{"formula": "triclinic HgCd3BeS5", "sg": "P1", "xc": "hybrid DFT (HSE06)", "average distance between Hg and its 4 nearest neighbours [Å]": 2.564}